1. a-Si3N4 slab terminated by NH2 (4.3 nm⁻²) and NH (4.3 nm⁻²), bis(ethylcyclopentadienyl)ruthenium adsorbed on a full inhibitor layer of acetic acid (bound by AcOH + NH2* → C2H3O2* + NH3; 4.3 per nm²), 1.16 nm² supercell, gas pressure 10 Pa: transition-state theory on HSE06-D3(BJ)//r2SCAN+rVV10 (remark: not checked against measurements; one patch of a glass that a learned potential made; the slab has a lower form; with estimated vibrations) log10 θ_eq of the intact molecule at 250 °C, neglecting reactions -7.4
2. bare W(110), (cyclopentadienyl)tris(dimethylamido)hafnium adsorbed on a full inhibitor layer of aniline (bound by aniline → C6H6N* + ½ H2; 2.0 per nm²), 1.48 nm² cell, gas at 10 Pa: transition-state theory on rev-vdW-DF2//r2SCAN+rVV10 (remark: not checked against measurements; its electronic state is in doubt; with estimated vibrations) log10 θ_eq of the intact molecule at 250 °C, neglecting reactions -7.0
3. a-SiO2 with an OH site density of 4.1 sites/nm², RuO4 adsorbed on a full inhibitor layer of octylphosphonic acid (bound by OctPO3H2 + OH* → PC8H18O3* + H2O; 4.1 per nm²), less one molecule per cell,, 1.45 nm² supercell, gas pressure 10 Pa: transition-state theory on optB88-vdW//r2SCAN+rVV10 (remark: not checked against measurements; one patch of a glass that a learned potential made; the reference layer relaxed to a lower form; the slab has a lower form; with estimated vibrations) log10 θ_eq of the intact molecule at 250 °C, neglecting reactions -6.5
4. bare (100) face of TiN, tetrakis(dimethylamido)hafnium adsorbed on a full inhibitor layer of acetylacetone (enol) (bound by Hacac → C5H7O2* + ½ H2; 3.4 per nm²), less one molecule per cell,, 1.78 nm² supercell, gas pressure 10 Pa: transition-state theory on optB88-vdW//r2SCAN+rVV10 (remark: not checked against measurements; with estimated vibrations) log10 θ_eq of the intact molecule at 250 °C, neglecting reactions -7.3